1. GeO4Si (P6_3, No. 173): r2SCANh calculated lowest direct band-gap energy E_dir 5.950 eV
2. Cd3MgS2Se2 (P3m1, No. 156): PBE mean atomic volume 27.0 A^3/atom
3. AgInSe2 (silver indium selenide) (P4/nmm, No. 129), (001) in-plane biaxial strain of -3%: RPBE near-Fermi-level density of states (DOS, window half-width ≈ 0.2 eV) 0.217 states/eV per atom
4. Hf2ZrTiO8 (I-42m): PBEsol mean atomic volume 10.7 A^3/atom